Calculated properties

- La6CoPb2 (space group Fm-3m), partner: Mg(0001), face: (1 1 1): GGA-PBEsol work of adhesion to Mg(0001) (PBEsol) 1.22 J m-2, wetting ratio Wad/2γ with Mg(0001) (PBEsol) 0.969, PBEsol-calculated excess energy per unit area of the interface with Mg(0001) 0.13 J m-2
- Zr2CuAl5 (space group Pbam), partner: Mg(0001): GGA-PBEsol work of adhesion to Mg(0001) (PBEsol) 1.96 J m-2